DFT results

When the (10-10) surface of Rh2In2Sn (space group P-3m1) (11.5 Å film) is calculated with HISS+SOC, the DOS near EF (about ±0.2 eV) is 0.428 states/eV per atom.
We ran vdW-DF3-opt1 on the (100) HfVGe surface (space group P4/nmm) (d_slab = 3.7 Å) and found that its DOS near EF (about ±0.2 eV) is 1.267 states/eV per atom.